First-principles data

LDA predicts that Pt8Al2Te in P4/mmm (on the lattice of Pt8In2Te) has a density of states within about 0.4 eV of the Fermi level of 0.488 states/eV per atom.
PBE predicts that C3Si5 in P-43m, #215 (under biaxial strain of -1.5% in the (001) plane) has a computed band gap of 0.00 eV.
LAK gives PtBi2 in P31m a formation energy of -0.16 eV per atom.
PBEsol predicts that Co4GeSi3 in Pm (on the lattice of Pt4GeSi3) has a computed band gap of 0.00 eV.